PbPr3Mn4O12 (Pm); r2SCAN meta-GGA; calculated density 7.41 g cm⁻³; energy relative to the most stable decomposition products 6 meV/atom; total DOS at the Fermi energy 0.09 per eV per atom
Rh4ZnTlGa2 (I4/mmm); r2SCAN meta-GGA; magnetization M 0.00 μB/atom
Ba3PtO4 (I4/mmm); r2SCAN meta-GGA; shear modulus 33 GPa; Young's modulus of elasticity 89 GPa
Cu3In2GaSe6 (C2); r2SCAN+rVV10; formation energy from the elements -0.54 eV/atom